DFT results

CaZn<sub>3</sub>O<sub>4</sub> (P3m1); rigid-ion Morse (force field); average volume per atom 13.2 Å3/atom